## amorphous InGaZnO4 generated with a cooling rate of 270 K/ps, O atom (bonded to 1 In, 1 Ga and 1 Zn; 3.30 Å from the defect) at an O vacancy holding two H (charge +2; as one H on metal and a hydroxyl; the missing O was bonded to 1 In, 1 Ga and 2 Zn; nearest metals Ga at 1.8 Å, In at 2.1 Å, Zn at 2.4 Å, Zn at 2.5 Å and In at 3.5 Å)
HSE06 on r²SCAN geometries results
remark: such values missed their lab check; a learned potential made the glass
oxygen-17 quadrupolar coupling C_Q: 5.98 MHz